Calculated properties

- Ca2Ga1.5Al0.5O5 (space group Ima2), random alloy: HSE calculated band gap with SOC 4.38 eV, calculated band gap bowing parameter -0.21 eV
- potassium pentafluoroaluminate (K₂AlF₅) (space group No. 123), (110)-oriented surface, terminated by a half layer of K, with F beneath, from the bulk band edges: HSE ionization potential 7.06 eV
- Ba₃Si₆O₉N₄ (space group No. 143), neutral O-site vacancy, 3d position, fractional coordinates 0.39, 0.02, 0.92, O-rich chemical potential: r²SCAN defect formation enthalpy ΔH_f 5.87 eV
- Na₃SbSe₃ (space group No. 198), neutral Se-site vacancy, Se-rich chemical potentials: r2SCAN+rVV10 defect formation enthalpy ΔH_f 2.28 eV
- Ba2FeTaO6 (space group Fm-3m), (110) surface, ending in half a plane of O over Ba2FeTaO2, from the bulk band edges: HSE CBM depth below vacuum 3.69 eV
- CuGeAsS (space group No. 160), As antisite on the S site: r2SCAN with HSE06 band edges unpaired-electron count n_unp at a net charge of 0 1, unpaired-electron count n_unp at a net charge of -1 0.00
- Sn₂Nb₃ZrC₂ (101̄1) surface (space group No. 156), Sn-terminated, with Nb and C beneath: r²SCAN work function 3.84 eV
- BeZnTe₂ (space group No. 31), Be self-interstitial, Δμ at the growth limit of lowest defect ΔH_f: r2SCAN+rVV10 with HSE06 band edges defect formation enthalpy with the Fermi energy at midgap 3.47 eV
- Cr₅Ba₅O₁₄ (0001) surface (space group No. 164), terminated by O (out of BaO₂), with Cr beneath: r²SCAN work function 5.69 eV
- BaAg2SnSe2S2 (space group C2), (22-1) surface, ending in half a plane of Ag over Ba and, on the other side, ending in half a plane of Ag over Se: r2SCAN+rVV10 average surface energy of the two slab faces 0.61 J/m², half the trace of the mean surface stress tensor (tensile positive) 0.6 N/m
- Tl₃SbS₃ (space group No. 160), Sb-site vacancy: r2SCAN+rVV10 with HSE06 band edges (remark: further charges may be stable) unpaired-electron count n_unp at a net charge of +2 1, unpaired-electron count n_unp at a net charge of +1 0.00, unpaired-electron count n_unp at a net charge of -1 0.00, unpaired-electron count n_unp at a net charge of -3 0.00
- Sr5Cd2Sb5F (space group Cmcm), (001) surface, ending in half a plane of Sr over Sb: r2SCAN+rVV10 work function 3.44 eV
- Al₀.₈₆₇Rh₀.₁₃₃P (space group No. 216), statistically disordered mixed crystal: r²SCAN alloy formation energy relative to the end members 91.1 meV atom⁻¹, alloy interaction parameter 1.578 eV per shared site, mass density 2.80 g/cc, volume in excess of the Vegard's law prediction 0.2 %
- Cu2Al2Te3Se (space group C2), Cr on Cu's site: r2SCAN+rVV10 with HSE06 band edges ZPL energy for electron capture by the +1 charge state 1.46 eV, reorganisation energy λ for electron capture by a centre of charge +1 0.12 eV, mean phonon energy of the q → q − 1 electron-capture transition with q = +1 23 meV, HR factor S, lower limit (e⁻ capture, charge state +1) 5.3, classical energy barrier to non-radiative electron capture by the defect in charge state +1 3.68 eV, peak photon energy emitted if electron capture by the +1 charge state is radiative 1.34 eV
- Ca₅P₈ (101̄) surface (space group No. 12), P-terminated, with P and Ca₅P₄ beneath, from the bulk band edges: r²SCAN CBM depth below vacuum 3.04 eV
- antifluorite Na2S (space group Fm-3m), F on S's site, in the growth that favours it most: r2SCAN with HSE06 band edges defect formation enthalpy with the Fermi energy at midgap 0.20 eV
- TaCuRb₂Se₄ (space group No. 70), Mg substituting for Cu: HSE (+/0) thermodynamic transition level above the valence band edge 2.11 eV, (+/0) thermodynamic transition level below the conduction band edge 0.80 eV, (0/−) thermodynamic transition level above the valence band edge 2.57 eV, (0/−) thermodynamic transition level below the conduction band edge 0.34 eV
- BiTaO4 (space group P-1), (01-1) surface, ending in O over O and TaO: r²SCAN γ_surf 1.12 J/m²
- Sr2AlNbO6 (space group Fm-3m), Sr vacancy, in the growth that favours it most: r2SCAN with HSE06 band edges (remark: further charges may be stable) defect formation enthalpy with the Fermi energy at midgap 0.34 eV
- MoNbO₄ (111) surface (space group No. 65), terminated by 2 O, with NbMo beneath: r2SCAN+U calculated E_g,surf 0.84 eV
- In₉Ba₁₉N₉ (001) surface (space group No. 12), BaN₂-terminated, with In beneath: r2SCAN+rVV10 work function 2.34 eV
- Bi₂Si₃O₉ (space group No. 176), Si-site vacancy: r2SCAN with HSE06 band edges (0/−) thermodynamic transition level above the valence band edge 1.83 eV, (0/−) thermodynamic transition level below the conduction band edge 3.26 eV, (−/2−) thermodynamic transition level above the valence band edge 1.97 eV, (−/2−) thermodynamic transition level below the conduction band edge 3.12 eV, (2−/4−) thermodynamic transition level above the valence band edge 2.92 eV, (2−/4−) thermodynamic transition level below the conduction band edge 2.17 eV
- Cr₅Se₈ (001) surface (space group No. 12), terminated by 2 Se, with 2 Cr beneath: r²SCAN work function 5.79 eV
- NaKTe (space group No. 62), Sb substituting for Te: HSE (3+/+) thermodynamic transition level above the valence band edge 0.17 eV, (3+/+) thermodynamic transition level below the conduction band edge 2.72 eV, (+/0) thermodynamic transition level above the valence band edge 0.34 eV, (+/0) thermodynamic transition level below the conduction band edge 2.55 eV, (0/−) thermodynamic transition level above the valence band edge 1.44 eV, (0/−) thermodynamic transition level below the conduction band edge 1.46 eV